Simulation summary

- ordered Ga0.25Al0.75P (space group P-43m, No. 215), Ba-on-Ga substitution, an ordered alloy: DFT-HSE06 (remark: not checked against measurements) most positive stable charge 1 e, minimum stable charge state -1 e
- ordered AlSb0.5As0.5 (space group P-4m2, No. 115), Re-on-Al substitution, an ordered alloy: r²SCAN+rVV10 with HSE06 band edges (remark: a charge may not be stable) most positive stable charge 2 e
- orthorhombic Sb2Se3, Cl interstitial defect: r²SCAN+rVV10 with HSE06 band edges (remark: a lower state may be missing; the guest may have taken a host atom's site; a further charge may be stable) most positive stable charge 3 e
- ferroelectric LiTaO3 (space group R3c), Ag on Li's site: DD-RSH-CAM (remark: a further charge may be stable) most positive stable charge 4 e, minimum stable charge state 0.00 e
- rhombohedral perovskite LaAlO3, Cl interstitial defect: DFT-HSE06 (remark: a lower state may be missing; the carriers may be the host's own; a charge may not be stable; the guest may have taken a host atom's site; this method missed its lab check) most positive stable charge 2 e
- MgZn7Se8 (space group F-43m), I on Se's site, an ordered alloy, on the 16e site with 4 Zn neighbours at a mean 2.47 Å: DD-RSH-CAM (remark: a further charge may be stable; this method missed its lab check) most positive stable charge 1 e, minimum stable charge state 0.00 e
- ordered Mg0.75Cd0.25Te (space group P-43m, No. 215), Na-on-Cd substitution, an ordered alloy: DD-RSH-CAM (remark: a lower state may be missing; a further charge may be stable; this method missed its lab check) most positive stable charge 1 e, minimum stable charge state -1 e